Simulation summary

Q: What does HSE06 give for the (001) surface of Zr2O (space group Pnnm) (9.6 Å film)?
A: The work function is 3.11 eV.

Task: estimate the GGA-PBEsol result for neutral V_Se (next to 3 Bi) in a sheet of BiAsSe3 (45-atom supercell).
Answer: height between the outermost atoms 6.757 Å, mean outward shift of the defect site's first shell of neighbours -0.079 Å and largest shift of a host atom 0.167 Å

Task: estimate the SG4 result for a (001) slab of orthorhombic cesium permanganate (11.9-Å-thick slab).
Answer: ionization energy 7.04 eV

Q: What does r²SCAN give for trigonal Ti4Mg2CN (space group P-3m1)?
A: The lattice constant a is 3.074 Å and the lattice constant c is 14.70 Å.

Task: estimate the HSE06 result for a neutral Si vacancy in Ba3Ga4Si2 (space group C2/m) (27-atom cell).
Answer: density of states within about 0.4 eV of the Fermi level 0.428 states/eV per atom

Q: What does GGA-PBEsol give for Pt substituting for Ni (site 2 of 3) in Ti4RuNi3 (space group P4/mmm) (1 in 12)?
A: The density of states within about 0.4 eV of the Fermi level is 1.181 states/eV per atom.

Q: What does HSE06 give for a (110) slab of tetragonal ZnHf5 (space group P4/mmm) (4.4-Å-thick slab) (remark: doubtful: it includes the strain energy of another functional's geometry)?
A: The surface energy is 1.66 J/m2.

Task: estimate the HSE06+D3(BJ) result for As substituting for S (site 1 of 5) in Sn3Pt2S10 (space group C2/m) (1 in 30).
Answer: calculated widest gap near the Fermi level 1.068 eV, calculated gap between filled and empty levels 0.453 eV, net spin moment of the cell 1 μB and largest spin moment on one atom 0.360 μB

Task: estimate the r2SCAN+D3(BJ) result for neutral V_S (site 3 of 6) in trigonal PtNbHfS6 (space group P3m1) (36-atom cell, chemical potentials of the pure elements).
Answer: defect formation energy 2.38 eV

Q: What does DD-r2SCANH give for Sr substituting for Ba (7-fold site) in orthorhombic Ba2SiO4 (space group Pnma) (1 in 8)?
A: The calculated widest gap near the Fermi level is 7.987 eV and the calculated gap between filled and empty levels is 7.987 eV.

Task: estimate the r2SCAN+rVV10 result for the (110) surface of Pd4CuIn (space group C2/m) (10.4 Å film).
Answer: surface energy 1.97 J/m2

Task: estimate the r²SCAN result for neutral Cu_Ca in tetragonal NiCu3Ca2As4 (space group P-4m2) (30-atom cell, chemical potentials of the pure elements).
Answer: defect formation energy 3.80 eV

Task: estimate the vdW-DF-C09 result for Ca substituting for Pt in PtCu3 (space group Pm-3m) (1 in 8).
Answer: density of states within about 0.4 eV of the Fermi level 0.355 states/eV per atom

Task: estimate the LDA result for neutral Bi_Sb in triclinic BiIrSb (space group P-1) (36-atom cell, chemical potentials of the pure elements) (remark: doubtful: it includes the strain energy of another functional's geometry).
Answer: defect formation energy 0.64 eV

Q: What does r²SCAN give for neutral V_Cr in cubic CrAsSe (space group P213) (24-atom cell, chemical potentials of the pure elements)?
A: The defect formation energy is 3.38 eV.

Task: estimate the HSE06 result for Li_Cu in hexagonal Cu3Ti (space group P63/mmc) (1 out of 18) (remark: doubtful: this method may have relaxed the cell to another structure than the given one).
Answer: substitution energy -0.02 eV

Task: estimate the WC result for cubic Zn2PtZr (space group F-43m).
Answer: calculated band gap 0.00 eV

Task: estimate the BLYP result for orthorhombic In3Sc2YN6 (space group Pmm2).
Answer: calculated widest gap near the Fermi level 1.341 eV and calculated gap between filled and empty levels 1.341 eV

Q: What does r²SCAN give for a neutral N vacancy (site 6 of 6) in Hf6ZrCN6 (space group R3m) (42-atom cell, from the pure elements) (remark: doubtful)?
A: The defect formation energy is 3.48 eV.

Task: estimate the MS-PBEl result for neutral V_Si (site 11 of 15) in trigonal ordered Sn0.0625Si0.9375 (space group P3m1) (64-atom supercell).
Answer: density of states within about 0.4 eV of the Fermi level 0.085 states/eV per atom

Task: estimate the r²SCAN result for Ru_Cu in infinite-layer CuCaO2 (1 out of 8) (remark: doubtful: the cells may be in different spin or electronic states, so their differences needn't come from the stated change).
Answer: substitution energy 0.16 eV

Task: estimate the LDA result for trigonal ordered In3Ga6As1.5Sb6.5Bi (space group P31m) (pair in the middle configuration).
Answer: calculated gap between filled and empty levels 0.000 eV

Task: estimate the optB86b-vdW result for a (110) slab of orthorhombic nickel germanide (5.8-Å-thick slab).
Answer: work function 4.65 eV

Task: estimate the rev-vdW-DF2 result for a (11-20) slab of rhombohedral Hf2CSb (space group R-3m) (6.8-Å-thick slab).
Answer: work function 4.20 eV